Calculated properties

When TiNbNH (P3m1) is calculated with r²SCAN, the D<sub>calc</sub> is 6.34 g/cc, the decomposition energy (negative if stable) is 62 meV per atom, the E<sub>coh</sub> is 5.61 eV/atom and the DOS at E<sub>F</sub> is 0.37 per eV per atom.
We ran r²SCAN on Ca2Hf3O8 (C2/m) and found that its D<sub>calc</sub> is 6.75 g/cc, its decomposition energy (negative if stable) is 62 meV per atom and its E<sub>coh</sub> is 7.16 eV/atom.
We ran r²SCAN on B2 ReTi and found that its D<sub>calc</sub> is 13.01 g/cc, its E<sub>coh</sub> is 6.46 eV/atom and its DOS at E<sub>F</sub> is 0.716 per eV per atom.
We ran r²SCAN on AlScLa<sub>2</sub>O<sub>6</sub> (#87) and found that its D<sub>calc</sub> is 6.16 g/cc, its decomposition energy (negative if stable) is 25 meV per atom and its E<sub>coh</sub> is 6.95 eV/atom.